First-principles data

* the gas-phase ligand exchange ScH2Br + BH3 → ScH3 + BH2Br: ωB97X-D3(BJ) length of the newly formed Sc–H bond in the first product 1.82 Å, Mayer bond index for the Sc-H bond formed in the first product 0.96, net atomic charge of Sc in the first product by Hirshfeld partitioning 0.73 e, distance between the newly bonded B and Br atoms in the second product 1.89 Å, MBO(B–Br) for the new bond in the second product 1.34, Hirshfeld charge at the B center of the second product 0.15 e
* gaseous ScH(tBu)2, name: bis(tert-butyl)hydridoscandium: ωB97X-D3(BJ) r(Sc-H) (center to ligand) 1.871 Å, shortest center-to-ligand Sc-C distance 2.133 Å, max. central atom-ligand distance d(Sc-C) 2.156 Å, C–Sc–C angle 119 deg, C-Sc-H bond angle (min.) 119 deg, largest C–Sc–H bond angle 122 deg